DFT results

- K2Ga2S2TeSe [Pm]: PBEsol bulk modulus B_0 8 GPa
- Hf2Mo3VC6 [P3m1]: PBEsol bulk modulus B_0 313 GPa
- B2 CaPd: r2SCAN bulk modulus B_0 62 GPa
- K2MgI4 [I4/mmm]: PET-MAD-S 1.6 (machine-learned potential) bulk modulus B_0 14 GPa
- Zr2CoRh [P4/mmm]: HSE06 bulk modulus B_0 150 GPa
- InLaYAl [F-43m]: PET-MAD-S 1.6 (machine-learned potential) bulk modulus B_0 53 GPa
- Ru8Ga [I4/mmm]: PBEsol bulk modulus B_0 297 GPa
- In2PSb [Cm]: PBEsol bulk modulus B_0 53 GPa
- Ti2Pt3 [C2/m]: PBEsol bulk modulus B_0 225 GPa
- YTi2AlC [P4/mmm]: LDA bulk modulus B_0 132 GPa
- ZrTiAs2O [C2/m]: SevenNet-0 (machine-learned potential) bulk modulus B_0 72 GPa
- Y3Zr3SbAs5 [Cm]: PBEsol bulk modulus B_0 100 GPa
- V2W3 [R-3m]: PBEsol bulk modulus B_0 273 GPa
- Ta3GaC2 [P63/mmc]: PET-OMAD-S (machine-learned potential) bulk modulus B_0 213 GPa
- TaNbPt2Pd8 [C2/m]: MACE-MPA-0 (machine-learned potential) bulk modulus B_0 194 GPa
- Heusler TaNi2Ga: PBEsol bulk modulus B_0 215 GPa
- BaNb2O6 [Pbam]: PBEsol bulk modulus B_0 126 GPa
- Ti4As4TeSe3 [C2]: PBEsol (remark: doubtful: it relaxed to a cell whose proportions differ from the given one's by over 8%) bulk modulus B_0 107 GPa
- Mg3Al3Sb3SO2 [Cm]: SevenNet-l3i5 (machine-learned potential) bulk modulus B_0 46 GPa
- SrCa3Cl4Br4 [Cm]: SevenNet-l3i5 (machine-learned potential) bulk modulus B_0 19 GPa
- Nb4CN [P-3m1]: HSE06 bulk modulus B_0 256 GPa
- MnMo4 [R-3m]: HSE06 (remark: not the ground state; doubtful) bulk modulus B_0 216 GPa
- B7NP6 [R3]: GFN1-xTB (tight binding) bulk modulus B_0 182 GPa
- Cs2TeCl4IBr [I4mm]: PBEsol bulk modulus B_0 11 GPa